Computed values

formula, method, result
BaZrO3(110)/CaZrO3(001), r2SCAN+rVV10 with HSE06 band edges, Ev(BaZrO3) - Ev(CaZrO3) 0.169 eV; Ec(BaZrO3) - Ec(CaZrO3) -0.784 eV
Y3GaO6(110)/CdCN2(01-12), r2SCAN+rVV10 with HSE06 band edges, Ev(Y3GaO6) - Ev(CdCN2) -1.31 eV; Ec(Y3GaO6) - Ec(CdCN2) 0.523 eV